Computed values

## LuCo<sub>2</sub> in I4<sub>1</sub>/amd, #141
PBEsol results
mean distance from Lu to its 16 nearest neighbours: 2.913 Å